Within rev-vdW-DF2, the reaction Sc(MeCp)2* → Sc(MeCp)* + (MeCp)* on Al/Sc-terminated Al3Sc(111) (remark: DFT didn't follow the whole path) is found to have a Sc-C distance in the transition state (breaking bond) of 4.23 Å, a magnitude of the transition state's imaginary frequency (rigid slab) of 43 cm-1, a net Bader charge on the adsorbate in the transition state of 0.16 e and a zero-point correction to the forward barrier of 0.00 eV.